surface dissociation step AlH(CH3)* + * → Al(CH3)* + H* on Al/Ru-terminated RuAl(110) by r2SCAN+rVV10//rev-vdW-DF2 (remark: this method puts whole depositions too far uphill; the slab's lower magnetic state isn't used) => reaction energy with each species adsorbed separately 0.07 eV